K4SnS4 (P-421c) | HSE06 | calculated minimum direct band gap: 3.53 eV | calculated band gap in the presence of spin-orbit coupling: 3.52 eV
MgAlSbTe (P3m1) | r²SCAN+rVV10 | K_0: 47 GPa
MoTaRbSe₂S₂ (Pmm2) | GLLB-SC | calculated E_g,dir − E_g (GLLB-SC): 0.08 eV
Nb₃VO₂₂S₄ (P1̄) | HSE06 | calculated band gap: 4.2 eV
L10 CoNi (P4/mmm) | r2SCAN | K_0: 224 GPa
Zn₂Co₄N (Cmmm) | r2SCAN | shear modulus: 91 GPa | modulus of elasticity in tension: 235 GPa
NpB6O12 (C2/c) | r²SCAN+rVV10 | K_0: 51 GPa
zinc tin nitride (Pmc2₁) | HSE06 | calculated minimum direct band gap: 1.31 eV | calculated band gap in the presence of spin-orbit coupling: 1.31 eV